Calculated properties

| Crystal | Symmetry | Method | Remark | Mixing energy relative to ScGeSbTe₄ and ScGeSbSe₄ in the R3m structure [meV per atom] |
|---|---|---|---|---|
| ScGeSbTe3Se | Pm | PBE | doubtful: it includes the strain energy of another functional's geometry | 8.165 |